With PBE, we obtain for α-AlF3 [R-3c, no. 167] (keeping the GaF3 lattice) (remark: doubtful) a hole effective mass (harmonic mean over directions) of 2.417 m_e.
Calculations on Zn2HgSeTe2 [I-4m2, no. 119] with PBEsol (remark: without LO-TO splitting) yield a highest phonon wavenumber at q = 0 (without LO–TO splitting) of 191 cm^-1.
With SevenNet-l3i5 (machine-learned potential), we obtain for NbC [P-6m2, no. 187] (keeping the NbN lattice) (remark: without LO-TO splitting) a highest phonon wavenumber at q = 0 (without LO–TO splitting) of 570 cm^-1. Experiment gives unstrained NbC (Fm-3m) a zone-centre TO phonon of 17 THz (zone-centre optical mode, TO and LO not distinguished).
Calculations on MgZnSe2 [R-3m] (+3.38% shear strain between [11-20] and [0001]) with r²SCAN yield an average distance from each atom to its closest neighbor of 2.624 Å, a shortest bond length from Se to its first coordination sphere of 2.594 Å and a first-shell Se bond distance (max.) of 2.740 Å.